First-principles data

SrPbS2 (space group P4/mmm); r2SCAN meta-GGA (remark: doubtful); energy of mixing from PbS and SrS in the Fm-3m structure: -12.81 meV/atom